Computed values

r2SCAN+rVV10 run on Fr2H4Pd (P4_2/mnm, No. 136) finished: energy above the hull (EAH) = 0.0 meV per atom, mass density = 5.33 g/cm³, formation energy with SOC = -0.313 eV per atom
r2SCAN meta-GGA run on CoGaRh2 (P4/mmm, No. 123) finished: EFG Vzz (Rh) = -0.77 ×10²¹ V/m², asymmetry parameter of the electric field gradient at Rh = 0.07, EFG Vzz (Co) = -0.74 ×10²¹ V/m², asymmetry parameter of the electric field gradient at Co = 0.00, Co quadrupolar coupling magnitude = 7.48 MHz, highest Co NQR frequency = 1.60 MHz
r2SCAN+rVV10 run on (H5O2)(BF4) (P21/c) finished: ΔEf = -1.90 eV per atom
r2SCAN meta-GGA run on Ba2HoReO6 (Fm-3m) (remark: 4f moments left out) finished: logarithmic volume derivative of the magnetic moment = 0.38, incompressibility K = 158 GPa
r2SCAN+U run on NiO6PtSr2 (Cm, No. 8) finished: volume = 12.2 Å³ per atom
r2SCAN meta-GGA run on LaRhSr2 (P4/nmm, No. 129) finished: G-modulus = 11.1 GPa, Young's modulus E = 28.5 GPa, Poisson's ratio = 0.29, mass density = 4.35 g/cm³, incompressibility K = 22.2 GPa, universal anisotropy index (5G_V/GR + KV/KR − 6) = 0.23
r2SCAN+U run on CoFeO12Ta4 (Cmmm, No. 65) finished: magnitude of the spin contribution to the cobalt magnetic moment in the presence of SOC = 2.63 μ_B, magnitude of the spin contribution to the iron magnetic moment in the presence of SOC = 3.48 μ_B
r2SCAN meta-GGA run on BaPd3 (R-3m, No. 166) finished: magnetic ordering (Curie) temperature = 34 K, MFA critical temperature Tc = 42 K, Weiss constant θ = 42 K, magnon energy bandwidth = 334 meV